DFT results

| Crystal | Case | Method | Remark | Solute segregation energy with respect to the most stable solute site in bulk Ir (negative for attraction) [eV] |
|---|---|---|---|---|
| interstitial C at an asymmetric Σ75 (3 -4 0)/(2 -11 10) GB in fcc Ir, 52.2° | site ranked 1 of 160 from the most stable by a learned potential, 0.9 solute atoms per nm² | RPBE | not checked against measurements | -1.58 |